Calculated properties

Compound & Symmetry & Case & Method & Size of cubic forces relative to harmonic forces in per cent for classical thermal motion & Four-phonon scattering as a percentage of all scattering of heat-carrying phonons & Percentage contribution of tunneling to thermal conductivity \\
\hline
La2ScAlO6 & P21/c & at 300 K & DFT-r2SCAN & 12 & 7 & 12 \\
Hf2TiNi2Rh2As4 & Pm & at 600 K & DFT-r2SCAN & 26 & 7 & 10 \\
Ba3Rh2O9 & R-3c & at 300 K & DFT-r2SCAN & 17 & 10 & 10 \\
TlBS₃ & P2₁/c, no. 14 & at 300 K & DFT-r2SCAN & 16 & 20 & 27 \\
Cu₂ZnSiTe₂Se₂ & C2, no. 5 & at 300 K & DFT-r2SCAN & 21 & 12 & 1 \\
InPSe₂S₂ & P1, no. 1 & at 600 K & r²SCAN+rVV10 & 23 & 21 & 5 \\
CuMg2InS4 & I-42m & at 600 K & DFT-r2SCAN & 30 & 27 & 7 \\
MgGeP2 & P-4m2 & at 600 K & DFT-r2SCAN & 24 & 15 & 1 \\
SrInAlTe₄ & P4/nbm, no. 125 & at 600 K & r²SCAN+rVV10 & 27 & 14 & 10 \\
Ca₃Ga₂N₄ & C2/m, no. 12 & at 300 K & DFT-r2SCAN & 17 & 4 & 3 \\
In₆Se₇ & P2₁/m, no. 11 & at 300 K & r²SCAN+rVV10 & 20 & 15 & 42 \\
CuFeAlO₄ & P2₁, no. 4 & at 300 K & r²SCAN+U & 15 & 9 & 9 \\